DFT results

Q: What does HSEsol+SOC give for NbVFe2Sb2 (space group P-4m2)?
A: The theoretical E$_g$ is 1.20 eV.

Task: estimate the DD-RSH-CAM result for K2NiF4-type barium orthostannate (+0.5% [001] uniaxial strain).
Answer: theoretical E$_g$ 5.58 eV

Task: estimate the DFT-r2SCAN result for AlBP2 (space group P3m1).
Answer: theoretical E$_g$ 0.75 eV

Q: What does HSE12s+SOC give for intermetallic AlCu (space group Cm)?
A: The theoretical E$_g$ is 0.00 eV.
Experiment gives AlCu (C2/m) a band gap of 0 eV (metallic, no gap).

Q: What does vdW-DF-cx give for RbNaTeCl6 (space group P312) (-2.4% uniaxial strain along [1-100])?
A: The theoretical E$_g$ is 3.15 eV.

Q: What does DFT-HSE06 give for zircon-type lutetium orthovanadate?
A: The theoretical E$_g$ is 4.48 eV.
Measurements on it find a band gap of 3.8 eV (single crystal).

Q: What does r2SCAN+D4 give for GaIn$_3$P$_2$Sb$_2$ (space group C2) (+3% biaxial strain parallel to (100), zero out-of-plane strain) (remark: doubtful: the gap is so narrow that the bands may be crossed or inverted)?
A: The theoretical E$_g$ is 0.09 eV.

Task: estimate the DFT-HSE06 result for intermetallic Ta$_2$Pt (space group P4/nmm).
Answer: theoretical E$_g$ 0.00 eV